DFT results

rev-vdW-DF2 run on ALD surface step RhCl(CO)2* + O* → RhCl(CO)* + CO2* on Rh(111) with 6.0 nm⁻² of preadsorbed O, 1.01 nm² cell (remark: this method missed its lab check on clean surfaces' barriers; the layer rearranges into a higher form than its reference, and a lower one may exist; the barrier may be too low, as DFT didn't follow the whole path) finished: transition-state energy relative to the separately adsorbed reactants = 1.29 eV
rev-vdW-DF2 run on the reaction CH2C* + O* → CHC* + OH* on Mo(110) (remark: this method missed its lab check; only an estimate, as no saddle converged) finished: transition-state energy relative to the separately adsorbed reactants = 1.04 eV
rev-vdW-DF2 run on reaction Ru(CH2CHCH2)2(cod)* + H* → Ru(CH2CHCH2)(cod)* + CH3CHCH2* on Ru(0001), cod: 1,5-cyclooctadiene (remark: this method missed its lab check) finished: transition-state energy relative to the separately adsorbed reactants = 1.24 eV
rev-vdW-DF2 run on Rh(CH2CHCH2)2* + H* -> Rh(CH2CHCH2)* + CH3CHCH2* on Al/Rh-terminated RhAl (110) (remark: this method missed its lab check) finished: transition-state energy relative to the separately adsorbed reactants = 0.84 eV
optB88-vdW//rev-vdW-DF2 run on surface reaction SiCH3* + H* → CH4* + Si* on the Ir(111) surface (remark: the same calculation in rev-vdW-DF2 missed its lab check) finished: transition-state energy relative to the separately adsorbed reactants = 2.21 eV